Computed values

[r²SCAN + SOC] Ca6Te5Se (space group C2/m, no. 12), n-type conduction: Seebeck coefficient at 300 K (doping 1e+18 per cm³) = -489 μV/K, Seebeck coefficient at 300 K (doping 1e+19 per cm³) = -294 μV/K, Seebeck coefficient at 300 K (doping 1e+20 per cm³) = -120 μV/K, Seebeck coefficient at 300 K (doping 1e+21 per cm³) = -27 μV/K
[HSE06 + SOC] CdBeSe2 (space group I-42d, no. 122), free holes: Seebeck coefficient at 300 K (doping 1e+18 per cm³) = 478 μV/K, Seebeck coefficient at 300 K (doping 1e+19 per cm³) = 290 μV/K, Seebeck coefficient at 300 K (doping 1e+20 per cm³) = 139 μV/K, Seebeck coefficient at 300 K (doping 1e+21 per cm³) = 47 μV/K
[HSE06 + SOC] lanthanum dioxycarbonate (space group C2/c, no. 15), n-type conduction: Seebeck coefficient at 300 K (doping 1e+18 per cm³) = -576 μV/K, Seebeck coefficient at 300 K (doping 1e+19 per cm³) = -379 μV/K, Seebeck coefficient at 300 K (doping 1e+20 per cm³) = -193 μV/K, Seebeck coefficient at 300 K (doping 1e+21 per cm³) = -56 μV/K
[HSE06 + SOC] cesium peroxodisulfate (space group P21/c, no. 14), n-type conduction (remark: The electrons are so heavy that they may hop rather than move in bands, which the calculation assumes): Seebeck coefficient at 300 K (doping 1e+18 per cm³) = -770 μV/K, Seebeck coefficient at 300 K (doping 1e+19 per cm³) = -571 μV/K, Seebeck coefficient at 300 K (doping 1e+20 per cm³) = -372 μV/K, Seebeck coefficient at 300 K (doping 1e+21 per cm³) = -167 μV/K
[HSE06 + SOC] Ga2SeS2 (space group Imm2, no. 44), free holes: Seebeck coefficient at 300 K (doping 1e+18 per cm³) = 546 μV/K, Seebeck coefficient at 300 K (doping 1e+19 per cm³) = 349 μV/K, Seebeck coefficient at 300 K (doping 1e+20 per cm³) = 168 μV/K, Seebeck coefficient at 300 K (doping 1e+21 per cm³) = 54 μV/K
[HSE06 + SOC] SbAsTeSe2 (space group R3m, no. 160), free holes: Seebeck coefficient at 300 K (doping 1e+18 per cm³) = 333 μV/K, Seebeck coefficient at 300 K (doping 1e+19 per cm³) = 197 μV/K, Seebeck coefficient at 300 K (doping 1e+20 per cm³) = 145 μV/K, Seebeck coefficient at 300 K (doping 1e+21 per cm³) = 39 μV/K
[r²SCAN + SOC] orthorhombic BaSi2 (space group Pnma), electrons (remark: The undoped crystal's own electrons and holes change the coefficient by 10 μV/K or more up to 10¹⁸ per cm³ at 900 K, and the second set's often at heavier doping and lower temperature too. Those values hang on the gap, and on giving electrons and holes the same relaxation time. r2SCAN usually makes a gap too narrow. HSE06 gives these bands a gap of 1.28 eV): Seebeck coefficient at 300 K (doping 1e+18 per cm³) = -529 μV/K, Seebeck coefficient at 300 K (doping 1e+19 per cm³) = -336 μV/K, Seebeck coefficient at 300 K (doping 1e+20 per cm³) = -176 μV/K, Seebeck coefficient at 300 K (doping 1e+21 per cm³) = -84 μV/K
[HSE06 + SOC] C14H18CdO12S2 (space group P-1), holes (remark: The holes are so heavy that they may hop rather than move in bands, which the calculation assumes): Seebeck coefficient at 300 K (doping 1e+18 per cm³) = 674 μV/K, Seebeck coefficient at 300 K (doping 1e+19 per cm³) = 476 μV/K, Seebeck coefficient at 300 K (doping 1e+20 per cm³) = 280 μV/K, Seebeck coefficient at 300 K (doping 1e+21 per cm³) = 101 μV/K
[r²SCAN + SOC] orthorhombic inverse perovskite Ca3GeO (space group Pnma, no. 62), n-type conduction (remark: The undoped crystal's own electrons and holes change the coefficient by 10 μV/K or more up to 10¹⁸ per cm³ at 600 K and up to 10¹⁹ at 900 K, and the second set's often at heavier doping and lower temperature too. Those values hang on the gap, and on giving electrons and holes the same relaxation time. r2SCAN usually makes a gap too narrow. HSE06 gives these bands a gap of 0.65 eV): Seebeck coefficient at 300 K (doping 1e+18 per cm³) = -363 μV/K, Seebeck coefficient at 300 K (doping 1e+19 per cm³) = -180 μV/K, Seebeck coefficient at 300 K (doping 1e+20 per cm³) = -62 μV/K
[r²SCAN + SOC] high-pressure orthorhombic iron tetraphosphide, n-type conduction (remark: The undoped crystal's own electrons and holes change the coefficient by 10 μV/K or more up to 10¹⁸ per cm³ at 900 K, and the second set's often at heavier doping and lower temperature too. Those values hang on the gap, and on giving electrons and holes the same relaxation time. r2SCAN usually makes a gap too narrow. HSE06 gives these bands a gap of 1.81 eV): Seebeck coefficient at 300 K (doping 1e+18 per cm³) = -540 μV/K, Seebeck coefficient at 300 K (doping 1e+19 per cm³) = -347 μV/K, Seebeck coefficient at 300 K (doping 1e+20 per cm³) = -186 μV/K, Seebeck coefficient at 300 K (doping 1e+21 per cm³) = -87 μV/K
[HSE06 + SOC] PbCdOCl2 (space group P21/c, no. 14), n-type conduction: Seebeck coefficient at 300 K (doping 1e+18 per cm³) = -529 μV/K, Seebeck coefficient at 300 K (doping 1e+19 per cm³) = -333 μV/K, Seebeck coefficient at 300 K (doping 1e+20 per cm³) = -159 μV/K, Seebeck coefficient at 300 K (doping 1e+21 per cm³) = -67 μV/K
[HSE06 + SOC] tetragonal CsAuBr3 perovskite, free holes: Seebeck coefficient at 300 K (doping 1e+18 per cm³) = 453 μV/K, Seebeck coefficient at 300 K (doping 1e+19 per cm³) = 260 μV/K, Seebeck coefficient at 300 K (doping 1e+20 per cm³) = 101 μV/K, Seebeck coefficient at 300 K (doping 1e+21 per cm³) = 27 μV/K
[HSE06 + SOC] NiAs-type magnesium telluride (space group P63/mmc, no. 194), free holes: Seebeck coefficient at 300 K (doping 1e+18 per cm³) = 465 μV/K, Seebeck coefficient at 300 K (doping 1e+19 per cm³) = 272 μV/K, Seebeck coefficient at 300 K (doping 1e+20 per cm³) = 114 μV/K, Seebeck coefficient at 300 K (doping 1e+21 per cm³) = 39 μV/K
[HSE06 + SOC] SiAsS (space group P-1), electrons: Seebeck coefficient at 300 K (doping 1e+18 per cm³) = -517 μV/K, Seebeck coefficient at 300 K (doping 1e+19 per cm³) = -321 μV/K, Seebeck coefficient at 300 K (doping 1e+20 per cm³) = -140 μV/K, Seebeck coefficient at 300 K (doping 1e+21 per cm³) = -36 μV/K
[HSE06 + SOC] bismuth scandate (space group Pnma, no. 62), free holes: Seebeck coefficient at 300 K (doping 1e+18 per cm³) = 696 μV/K, Seebeck coefficient at 300 K (doping 1e+19 per cm³) = 498 μV/K, Seebeck coefficient at 300 K (doping 1e+20 per cm³) = 302 μV/K, Seebeck coefficient at 300 K (doping 1e+21 per cm³) = 122 μV/K
[HSE06 + SOC] ordered CaSe0.2S0.8 (space group C2/m, no. 12), n-type conduction: Seebeck coefficient at 300 K (doping 1e+18 per cm³) = -494 μV/K, Seebeck coefficient at 300 K (doping 1e+19 per cm³) = -298 μV/K, Seebeck coefficient at 300 K (doping 1e+20 per cm³) = -123 μV/K, Seebeck coefficient at 300 K (doping 1e+21 per cm³) = -34 μV/K
[r²SCAN + SOC] Ca2ZnN2 (space group I4/mmm), holes (remark: The undoped crystal's own electrons and holes change the coefficient by 10 μV/K or more up to 10¹⁹ per cm³ at 900 K, and the second set's often at heavier doping and lower temperature too. Those values hang on the gap, and on giving electrons and holes the same relaxation time. r2SCAN usually makes a gap too narrow. HSE06 gives these bands a gap of 1.63 eV): Seebeck coefficient at 300 K (doping 1e+18 per cm³) = 589 μV/K, Seebeck coefficient at 300 K (doping 1e+19 per cm³) = 393 μV/K, Seebeck coefficient at 300 K (doping 1e+20 per cm³) = 210 μV/K, Seebeck coefficient at 300 K (doping 1e+21 per cm³) = 68 μV/K
[HSE06 + SOC] AgGa3As2Se2 (space group P-4m2, no. 115), n-type conduction: Seebeck coefficient at 300 K (doping 1e+18 per cm³) = -189 μV/K, Seebeck coefficient at 300 K (doping 1e+19 per cm³) = -61 μV/K
[HSE06 + SOC] K2AgVS4 (space group Fddd, no. 70), free holes: Seebeck coefficient at 300 K (doping 1e+18 per cm³) = 586 μV/K, Seebeck coefficient at 300 K (doping 1e+19 per cm³) = 389 μV/K, Seebeck coefficient at 300 K (doping 1e+20 per cm³) = 200 μV/K, Seebeck coefficient at 300 K (doping 1e+21 per cm³) = 62 μV/K
[r²SCAN + SOC] GaAlS3 (space group Cc), holes: Seebeck coefficient at 300 K (doping 1e+18 per cm³) = 647 μV/K, Seebeck coefficient at 300 K (doping 1e+19 per cm³) = 449 μV/K, Seebeck coefficient at 300 K (doping 1e+20 per cm³) = 255 μV/K, Seebeck coefficient at 300 K (doping 1e+21 per cm³) = 90 μV/K
[HSE06 + SOC] Ba3Ge2N2 (space group P21/m, no. 11), n-type conduction: Seebeck coefficient at 300 K (doping 1e+18 per cm³) = -4 μV/K, Seebeck coefficient at 300 K (doping 1e+19 per cm³) = -4 μV/K, Seebeck coefficient at 300 K (doping 1e+20 per cm³) = -4 μV/K, Seebeck coefficient at 300 K (doping 1e+21 per cm³) = -3 μV/K
[HSE06 + SOC] niobium diarsenide (space group C2/m, no. 12), n-type conduction: Seebeck coefficient at 300 K (doping 1e+18 per cm³) = -6 μV/K, Seebeck coefficient at 300 K (doping 1e+19 per cm³) = -17 μV/K, Seebeck coefficient at 300 K (doping 1e+20 per cm³) = -68 μV/K, Seebeck coefficient at 300 K (doping 1e+21 per cm³) = -24 μV/K
[r²SCAN + SOC] LaF3 (space group Pmmn), holes: Seebeck coefficient at 300 K (doping 1e+18 per cm³) = 693 μV/K, Seebeck coefficient at 300 K (doping 1e+19 per cm³) = 495 μV/K, Seebeck coefficient at 300 K (doping 1e+20 per cm³) = 301 μV/K, Seebeck coefficient at 300 K (doping 1e+21 per cm³) = 137 μV/K
[HSE06 + SOC] cubic Sr2ZnMoO6, free holes: Seebeck coefficient at 300 K (doping 1e+18 per cm³) = 734 μV/K, Seebeck coefficient at 300 K (doping 1e+19 per cm³) = 536 μV/K, Seebeck coefficient at 300 K (doping 1e+20 per cm³) = 339 μV/K, Seebeck coefficient at 300 K (doping 1e+21 per cm³) = 151 μV/K
[HSE06 + SOC] CaAgInF6 (space group P42nm, no. 102), n-type conduction: Seebeck coefficient at 300 K (doping 1e+18 per cm³) = -418 μV/K, Seebeck coefficient at 300 K (doping 1e+19 per cm³) = -226 μV/K, Seebeck coefficient at 300 K (doping 1e+20 per cm³) = -75 μV/K
[HSE06 + SOC] BaHf(AsO4)2 (space group C2/m, no. 12), free holes: Seebeck coefficient at 300 K (doping 1e+18 per cm³) = 726 μV/K, Seebeck coefficient at 300 K (doping 1e+19 per cm³) = 528 μV/K, Seebeck coefficient at 300 K (doping 1e+20 per cm³) = 330 μV/K, Seebeck coefficient at 300 K (doping 1e+21 per cm³) = 139 μV/K
[HSE06 + SOC] BaLa2Ti3O10 (space group Cmcm, no. 63), n-type conduction: Seebeck coefficient at 300 K (doping 1e+18 per cm³) = -474 μV/K, Seebeck coefficient at 300 K (doping 1e+19 per cm³) = -276 μV/K, Seebeck coefficient at 300 K (doping 1e+20 per cm³) = -88 μV/K
[HSE06 + SOC] Mg2ZnN2 (space group I4/mmm), holes: Seebeck coefficient at 300 K (doping 1e+18 per cm³) = 682 μV/K, Seebeck coefficient at 300 K (doping 1e+19 per cm³) = 484 μV/K, Seebeck coefficient at 300 K (doping 1e+20 per cm³) = 287 μV/K, Seebeck coefficient at 300 K (doping 1e+21 per cm³) = 108 μV/K
[r²SCAN + SOC] ordered Sn0.25Ge0.5Si0.25 (space group I-42d, no. 122), n-type conduction (remark: The undoped crystal's own electrons and holes change the coefficient by 10 μV/K or more up to 10¹⁸ per cm³ at 600 K and up to 10¹⁹ at 900 K, and the second set's often at heavier doping and lower temperature too. Those values hang on the gap, and on giving electrons and holes the same relaxation time. r2SCAN usually makes a gap too narrow. HSE06 gives these bands a gap of 0.92 eV): Seebeck coefficient at 300 K (doping 1e+18 per cm³) = -467 μV/K, Seebeck coefficient at 300 K (doping 1e+19 per cm³) = -275 μV/K, Seebeck coefficient at 300 K (doping 1e+20 per cm³) = -115 μV/K, Seebeck coefficient at 300 K (doping 1e+21 per cm³) = -39 μV/K
[r²SCAN + SOC] Ag3AsO4 (space group C2/c), electrons (remark: The undoped crystal's own electrons and holes change the coefficient by 10 μV/K or more up to 10¹⁹ per cm³ at 600 K and up to 10¹⁹ at 900 K, and the second set's often at heavier doping and lower temperature too. Those values hang on the gap, and on giving electrons and holes the same relaxation time. r2SCAN usually makes a gap too narrow. HSE06 gives these bands a gap of 1.28 eV): Seebeck coefficient at 300 K (doping 1e+18 per cm³) = -419 μV/K, Seebeck coefficient at 300 K (doping 1e+19 per cm³) = -227 μV/K, Seebeck coefficient at 300 K (doping 1e+20 per cm³) = -74 μV/K
[hybrid DFT (HSE06)] half-Heusler ErAuSn, n-type conduction: Seebeck coefficient at 300 K (doping 1e+18 per cm³) = -245 μV/K, Seebeck coefficient at 300 K (doping 1e+19 per cm³) = -313 μV/K, Seebeck coefficient at 300 K (doping 1e+20 per cm³) = -135 μV/K, Seebeck coefficient at 300 K (doping 1e+21 per cm³) = -30 μV/K
[r²SCAN + SOC] vanadium oxyphosphate (space group P4/n, no. 85), free holes: Seebeck coefficient at 300 K (doping 1e+18 per cm³) = 610 μV/K, Seebeck coefficient at 300 K (doping 1e+19 per cm³) = 413 μV/K, Seebeck coefficient at 300 K (doping 1e+20 per cm³) = 221 μV/K, Seebeck coefficient at 300 K (doping 1e+21 per cm³) = 76 μV/K